{"formula": "beta-GaS", "sg": "P63/mmc, #194", "experiment": "Debye temperature = 215 K (hexagonal)", "xc": "OFR2", "sound velocity, longitudinal [km/s]": 3.58, "transverse acoustic velocity [km/s]": 2.14, "θD [K]": 205}